Computed values

Nb7V3 (C2/m); DFT-r2SCAN; computed band gap: 0.00 eV
Sn3In3Pd4 (P2/c); DFT-r2SCAN; energy of formation: -0.42 eV per atom